Computed values

Within r2SCAN+U, Ba2CuO3 [Cmcm] is found to have a magnetic moment of 0.00 Bohr magnetons per atom.